DFT results

With LDA, we obtain for CSi9 [I-4] a volume of 17.2 Å³/atom.
With GGA-PBEsol, we obtain for Mg₂AuIn [Cmmm] (remark: without LO-TO splitting) a top optical phonon of 292 cm-1.
With PET-OMAD-S (machine-learned potential), we obtain for Hf₃AlN₂ [Immm] a volume of 14.4 Å³/atom.
Calculations on SnSi₅ [P3m1] with GGA-PBEsol yield an energy of formation of 0.10 eV/atom.
With HISS, we obtain for InGaSeS [Pm] a mean electron mass of 0.39 m_e.
Calculations on Ni2SnPbO6 [R3] with PBEsol+DMFT yield a largest lasting moment of a d shell in the paramagnet of 1.870 μB and a largest instantaneous moment of a d shell of 1.910 μB.
With GGA-PBEsol, we obtain for NaCa₂PO [P4/mmm] (remark: doubtful) a static permittivity of 27.9.
With Hartree-Fock, we obtain for AlB₂As₃ [I4̄m2] (at 2.5 GPa) a calculated smallest direct gap of 7.261 eV.
Calculations on Sc₃S₂ [R3̄m] (+2.4% uniaxial strain along [0001], other dimensions held) with r²SCAN yield a resistivity times mean free path, ρλ (along c) of 18.70 10⁻¹⁶ Ω m², an energy relative to the unstrained cell of 5.490 meV/atom and a uniaxial stress, positive in tension of 3.630 GPa.
Calculations on LiBaAlSb₂ [I4̄m2] with r²SCAN yield a volume of 28.2 Å³/atom.
With BLYP, we obtain for CdSnAsSb [R3m] (+3% uniaxial strain along [0001]) a volume of 35.6 Å³/atom.
With r2SCAN50+SOC, we obtain for Hf₂PtS₆ [P3̄m1] (+2% uniaxial strain along [11-20], other dimensions held) a calculated smallest direct gap of 4.532 eV.